1. bare rutile TiO2(110), ordered monolayer of the thiol C2H6S (R-SH → RS* + H*, R = ethyl, H* on a surface anion): rev-vdW-DF2 (remark: not checked against measurements; sensitive to the slab's thickness; a small difference, which magnifies errors; at one density or more, not every molecule is bonded to the surface; at one density or more, protons moved, so the layer isn't quite the equation's product) grafting energy per additional molecule between grafting densities of 3.49 and 5.23 nm⁻² (negative = favourable) -0.2 eV
2. single Ni atom inserted into the a-Si:H network at 10 at.% H, charge 0, mean over cells: DFT (r2SCAN) (remark: a learned potential made the glass; a saddle is unconfirmed) total magnetic moment at the transition state of migration 0.0 Bohr magnetons, nearest-neighbor distance of Ni at the transition state of migration 2.22 angstrom, network deformation energy of the glass in the activated state of the diffusion hop -0.07 eV
3. silicon (Fd-3m), Ti on Si's site at the perfect screw dislocation, Burgers vector 1/2⟨110⟩, line along ⟨110⟩, core structure: glide set, reconstructed with a double period, one defect per 15.4 Å of line: DFT (r2SCAN) shortest interatomic distance to Ti at the core in charge state 0 2.44 angstrom, Löwdin charge on Ti at the dislocation core in charge state 0 0.78 e, lowest-energy site to core center distance (q = 0) 0.9 angstrom, ΔV/V (Voronoi) of its most favorable site in the clean core (q = 0) 4.5 %
4. interface-adjacent H interstitial in the Al2O3/Al0.25Ga0.75N(0001) heterostructure, 0.9 Å into the Al0.25Ga0.75N from interface 2, the N face, (000-1), of Al0.25Ga0.75N against Al2O3, bonded to 1 N at charge +1, bonded to 2 Al at charge -1: hybrid DFT (HSE06) (remark: one site in one model; a metastable level; the H stays a proton, with its electrons on the stack's own atoms; its depth differs with its charge; this method missed its lab check; includes rebonding) vertical charge transition level above the Al0.25Ga0.75N VBM (charge -1 → 0) 0.26 eV, E_relax after vertical transition (-1 → 0) 1.67 eV, configuration-coordinate difference ΔQ between the 0 and -1 charge states 7.3 amu^½ Å